formula  system  functional  remark  E_ads (negative if bound) [eV]
Si3H8 adsorbed on the Si-terminated NbSi2(10-12) surface pre-covered by 16.3 F nm⁻²  1.53 nm² surface supercell  optB88-vdW//rev-vdW-DF2  the same calculation in rev-vdW-DF2 missed its lab check on clean surfaces; the surface itself rearranges; the layer rearranges into a lower form than its reference; it may split as it lands; the layer has a lower arrangement that the search missed; may include a further rebuilding of the surface  -0.69